Simulation summary

| crystal | functional | B-C bond length to the leaving ligand in the reactant [angstrom] | total Wiberg-Mayer bond order to the leaving ligand | k_rel (relaxed force constant) of the bond undergoing dissociation [N/m] | Q_Bader(L), L = leaving ligand, reactant geometry [e] | electronic dissociation energy to unrelaxed fragments [kJ/mol] |
|---|---|---|---|---|---|---|
| gas-phase reaction BEt3 → BEt2 + Et | PBE0-D3(BJ) | 1.572 | 1.02 | 358 | -0.66 | 469 |
| the gas-phase reaction B(CF3)Cl2 → BCl2 + CF3 | PBE0-D3(BJ) | 1.617 | 0.88 | 342 | -0.69 | 422 |
| gas-phase reaction BCl3(CO) → BCl3 + CO | PBE0-D3(BJ) | 1.633 | 0.81 | 156 | -0.06 | 81 |
| the gas-phase reaction BH2Ph → BH2 + Ph | PBE0-D3(BJ) | 1.531 | 1.10 | 437 | -0.65 | 533 |
| gas-phase reaction BMe3(CO) → BMe3 + CO | PBE0-D3(BJ) | 1.552 | 0.95 | 228 | -0.19 | 113 |
| the gas-phase reaction BMe(OH)2 → B(OH)2 + Me | PBE0-D3(BJ) | 1.570 | 0.98 | 379 | -0.65 | 494 |
| the gas-phase reaction BMe2 → BMe + Me | PBE0-D3(BJ) | 1.544 | 1.09 | 382 | -0.69 | 398 |
| gas-phase reaction B(iBu)Cl2 → BCl2 + iBu | PBE0-D3(BJ) | 1.555 | 1.02 | 382 | -0.60 | 479 |